{"formula": "Na2LiP", "sg": "P6_3/mmc", "xc": "r2SCAN", "mean atomic volume [Å³/atom]": 20.0}
{"formula": "TcRu2RhB6", "sg": "P-6m2", "case": "wavelength: 633, thickness: 10", "xc": "r2SCAN", "chroma": 2, "total solar absorptance of a smooth, flat surface [%]": 52, "visible light transmittance of a film 10 nm thick [%]": 27, "photon-energy span of the hyperbolic band [eV]": 0.00, "absolute reflectance anisotropy between polarizations at 633 nm [points]": 2}